{"formula": "Si3Ge (P-4m2) with Sb on 1.56% of the Ge sites (1.9×10²⁰ cm⁻³)", "case": "ordered alloy, periodic array of neutral dopants, at the undoped r2SCAN lattice, no spin-orbit coupling", "xc": "DFT (r2SCAN)", "remark": "not checked against measurements", "scattering potential of the dopant for conduction electrons (product of cell volume and r.m.s. matrix element, wave vector change 0.40 Å⁻¹, 0.20 eV from the band edge) [eV Å³]": 40}
{"formula": "clean TiC(100)", "case": "ordered monolayer of the phosphonic acid C6H7O3P (R-PO(OH)2 → RPO3H* + ½ H2, R = phenyl), 3.06 molecules per nm², 2 per cell", "xc": "r²SCAN+rVV10 on rev-vdW-DF2 geometries", "remark": "not checked against measurements", "monolayer formation energy per molecule from the uncoated substrate and the vapor (negative values favorable) [eV]": -2.14, "bare-substrate work function [eV]": 4.55}
{"formula": "a-InGaO (In:Ga = 3:1)", "case": "O atom (bonded to 2 In and 2 Ga; 3.67 Å from the defect) at interstitial H (charge +1; as a hydroxyl; nearest metals Ga at 2.5 Å, In at 2.6 Å, In at 2.9 Å, In at 3.0 Å and In at 3.1 Å)", "xc": "HSE06 on r²SCAN geometries", "remark": "such values missed their lab check; a learned potential made the glass", "electric quadrupole coupling constant C_Q of the O-17 nucleus [MHz]": -2.80}
{"formula": "4H-SiC", "sg": "P63mc", "case": "Mg on Si's site next to interstitial C, 4H polytype, charge +1, Cs symmetry, local vibrational mode: the 5th highest of 8, mostly of atoms other than the defect's C and Mg, in a phonon gap", "xc": "DFT (r2SCAN)", "remark": "its lab check passed, but had no case like this", "¹²C→¹³C isotope shift of the harmonic frequency for the defect's C atom [1/cm]": -0.6}
{"formula": "Y- and V-codoped o-ZrO2 (Pca2₁), Y at 6.25% and V at 6.25% of the cation sublattice", "case": "stress-free, one quasi-random Zr28Y2V2O64 cell, uniform polarization reversal with oxygen crossing the cation planes, through Pbcm", "xc": "DFT-PBEsol", "remark": "the same calculation in r2SCAN+rVV10 missed its lab check; real films switch at far lower fields", "intrinsic coercive field from max. dE/dP along the path, forward switching [MV/cm]": 11.2, "E_c,int from the path's maximum slope, backward direction [MV/cm]": 9.3}
{"formula": "trimethylsilylated α-cristobalite SiO2(101) (2.4 OSiMe3/nm², 2.4 OH/nm²)", "case": "O atom (in a molecule with no bond to the surface; bonded to H and C; donating an H bond to O) of intact adsorbed EtCOOH, coverage 0.61 per nm²", "xc": "HSE06 ΔSCF on r²SCAN+rVV10 geometries", "remark": "its lab check passed, but had no case like this; one of several forms of this termination; at best metastable, as a reacted form is lower", "O 1s BE (vs. E_vac of the adsorbate-free surface, one-point calibration to experiment) [eV]": 538.43, "O 1s binding energy shift relative to the substrate peak [eV]": 1.20}
{"formula": "hydroxylated monoclinic ZrO2(-111) surface (4.5 bridging OH/nm²)", "case": "C atom (bonded to 3 H and In, and to Zr of the surface) of intact adsorbed InMe3, coverage 0.75 per nm²", "xc": "PBEsol ΔSCF on r²SCAN+rVV10 geometries", "remark": "its lab check passed, but had no case like this; a bond of the surface opens", "C 1s BE (vs. E_vac of the adsorbate-free surface, one-point calibration to experiment) [eV]": 288.18}
{"formula": "a-GaZnO (Ga:Zn = 5:1)", "case": "O atom (bonded to 2 Ga and 1 Zn at 1.84 to 1.98 Å), defect-free, quenched sample 7", "xc": "LAK on r²SCAN geometries", "remark": "such values missed their lab check; a learned potential made the glass", "electric quadrupole coupling constant C_Q of the O-17 nucleus [MHz]": 5.19}
{"formula": "Mo/Al(111) (single adatom, 3% biaxial tensile strain)", "xc": "transition-state theory on PBEsol with r²SCAN+rVV10's prefactor", "remark": "not checked against measurements; functionals disagree on its spin; the prefactor is assumed, and may be tenfold off; only a scale, as the barrier is under 3 kT", "single-path rate of place exchange between adatom and surface atom at 250 °C [s⁻¹]": 6.5e+11, "single-path rate of place exchange between adatom and surface atom at 400 °C [s⁻¹]": 1.2e+12}
{"formula": "HCl-induced Mo–N bond rupture in the oxidized molybdenum nitride surface model MoO2(OH)-NHMoO2OH under aqueous conditions", "case": "3 further explicit waters, etchant at 1 mol/L, its parts already together, a path on which the metal first binds the new group", "xc": "ωB97M-V/C-PCM//B3LYP-D4", "remark": "this method missed its lab check; includes the metal's uptake of water; the metal may hold too few waters; forms with a further bridge, which can be much lower, were left out", "ΔG of the reactant complex vs. separated reactants (25 °C) [kJ mol⁻¹]": -54.3, "G(TS1) − G(separated reactants) for Mo–Cl formation at 25 °C [kJ mol⁻¹]": -25.4, "ΔG(INT) relative to isolated reactants (bond unbroken, new metal-bound group other than H₂O, T = 25 °C) [kJ mol⁻¹]": -46.1, "ΔG_TS2 (Mo-N breaking + H transfer, T = 25 °C, relative to the free reactants) [kJ mol⁻¹]": -19.6, "Gibbs free energy of the product complex relative to the separated reactants at 25 °C [kJ mol⁻¹]": -112.9}
{"formula": "ZrC (zirconium monocarbide)", "sg": "Fm-3m, #225", "case": "silicon impurity atoms dissolved, rich limits set by the pure elements or spontaneous vacancies, ignoring other compounds", "xc": "RPBE on r²SCAN geometries", "remark": "the same calculation in r2SCAN missed its lab check", "equilibrium activation energy Q for diffusion via C vacancies in the Zr-rich limit, measured from its lowest-energy site [eV]": 2.35, "equilibrium E_a for C-vacancy-assisted diffusion from the ground-state site, C-rich [eV]": 3.23}
{"formula": "Br-substituted 2H-WSe2 (P63/mmc, 6.25% of the Se sublattice, 2.0×10²¹ dopants/cm³)", "case": "bulk layered crystal, periodic array of neutral dopants, at the undoped r2SCAN+rVV10 lattice, no spin-orbit coupling", "xc": "TASK on r²SCAN+rVV10 geometries", "remark": "the same calculation in HSE06 missed its lab check; the band is ill-defined at some k-points; the mass is rough, as the band is strongly mixed; the sampled k-points may miss some valleys", "electron conductivity effective mass [m_e]": 0.769, "bare free-carrier plasmon energy [eV]": 1.90}